First-principles data

OsOCl₂ in Immm, orthorhombic by r2SCAN+rVV10 → magnetic moment 0.00 μB per atom
Sr3PtPb in Pnma by r²SCAN → E_form -0.75 eV per atom
ScHf₂TiN₅ in Cm, monoclinic by r2SCAN+rVV10 → atomic volume 12.6 Å³ per atom
SrMnO₂ in C2/m, monoclinic by r2SCAN+U → theoretical bandgap 2.23 eV
La4O4TeSe2 in Amm2 by r²SCAN → theoretical bandgap 1.44 eV
RbFeMo₂O₈ in P-3m1, trigonal by r2SCAN+U → mass density 3.63 g cm⁻³, ΔE vs. competing phases -9 meV per atom
MnVSe₂ in Fd-3m, cubic by r²SCAN → largest site-resolved magnetic moment 4.37 Bohr magnetons, magnetic polarization J 0.00 T, energy advantage of parallel spin alignment over the best alternative arrangement -58 meV per magnetic atom
Ca₂MgTeO₆ in C2/m, monoclinic by r²SCAN → mass density 4.65 g cm⁻³, ΔE vs. competing phases 19 meV per atom, E_coh per atom 5.05 eV per atom
Os₂MnSi in Fm-3m, cubic by GGA-PBE → theoretical bandgap 0.00 eV
Ca3MnO4 in P2/c by r2SCAN+U → E_form -2.94 eV per atom
Mn3NiSi4 in R3, no spin by r²SCAN → G 130 GPa, tensile modulus 327 GPa
SrHgSiTe4 in C2 by HSE → theoretical smallest valence-to-conduction band separation at the same k-point 0.87 eV
LiNiGa₂ in Fm-3m, cubic by r²SCAN → atomic volume 12.4 Å³ per atom
ZrIr4Be in P4/nmm by r²SCAN → E_form -0.65 eV per atom
K2GeO3 in Cmc21 by r²SCAN → optical dielectric constant calculated with r2SCAN 2.52
OsSbTe in P2₁/c, monoclinic, start: r²SCAN by GW (G0W0@r2SCAN) → theoretical bandgap 1.33 eV
B₂Te₂O₇ in C2, monoclinic by r²SCAN → mass density 4.87 g cm⁻³, ΔE vs. competing phases 3 meV per atom, E_coh per atom 5.08 eV per atom
SiH₂F₂ in P-43m, cubic by rev-vdW-DF2 → atomic volume 16.2 Å³ per atom
half-Heusler LiCdP in F-43m, cubic by r2SCAN+rVV10 → mass density 4.47 g cm⁻³, ΔE vs. competing phases -84 meV per atom, E_coh per atom 2.72 eV per atom
LuOCl in R-3m, rhombohedral by optB86b-vdW → magnetic moment 0.00 μB per atom
K₃Mo₂F₉ in R3m, rhombohedral by GGA-PBE → E_form -2.58 eV per atom
KSrSb in P4/nmm, tetragonal by r²SCAN → magnetic moment 0.00 μB per atom
PaXeF₉ in P1, triclinic by r2SCAN+D4 → magnetic moment 0.00 μB per atom
CeIrSi in Pnma, orthorhombic by r²SCAN → magnetic moment 0.00 μB per atom